Calculations on the recoil ejection of HfCl from the surface of HfO2(-111) in its monoclinic phase, terminated by 2.3 terminal and 2.3 bridging OH per square nanometre, with HCl then added at 0.8 per square nanometre (centre-of-mass kick of 14.87 eV on HfCl along the outward normal, anchored by 6 Hf-O bonds, Hf 2.41 Å under the highest atom, 1.31 nm² cell, 0 K, one trajectory, fragment defined as the kicked atoms plus attached ligands, excluding any that came off) with r2SCAN molecular dynamics (remark: may be off, as the trajectory didn't conserve energy well) yield a greatest force pulling the departing fragment back of 5.85 eV/Å and a rise of the departing fragment at the greatest force of 0.78 Å.